LuGaAl₆O₁₂ in #146 by r2SCAN+D4 (remark: doubtful: it includes the strain energy of another functional's geometry) -> enthalpy of mixing ΔH_mix from the R3̄ end members GaAl₃O₆ and LuAl₃O₆ 1.027 meV atom⁻¹
AlCu3, (111) film, about 8 Å thick, with Fe for the outermost Al by PBE -> magnetic moment 0.40 Bohr magnetons per atom
NbSe₂ in #194, two-dimensional (2D) nanosheet, 3 monolayers by optB88-vdW -> density of states within about 0.2 eV of the Fermi energy 0.876 states/eV per atom
Hg₃S₂Se in #119, (100) slab, t_film = 4.2 Å by PBE -> VBM depth below vacuum 5.30 eV